Calculated properties

With DFT (PBEsol), we obtain for ordered In0.75Ga0.25P (Amm2) (-1.5% biaxial strain in the (001) plane) an a of 4.017 Å, a lattice constant b of 8.039 Å, a unit cell dimension c of 11.73 Å, a ρ of 4.718 g/cm^3, a mean nearest-neighbor separation of 2.441 Å and a minimum first-shell distance around Ga of 2.378 Å.